magnesium mercury oxide (Mg3HgO4) [Pmn21], 600 K; r²SCAN; third-order force as a percentage of the second-order force for classical thermal displacements: 30; percent of heat-carrying phonon scattering due to four-phonon processes: 22; coherences' conductivity κC as a percentage of total lattice thermal conductivity: 11
indium aluminum nitride (In3AlN4) [Cm], 300 K; r²SCAN; third-order force as a percentage of the second-order force for classical thermal displacements: 16; percent of heat-carrying phonon scattering due to four-phonon processes: 6; coherences' conductivity κC as a percentage of total lattice thermal conductivity: 0.00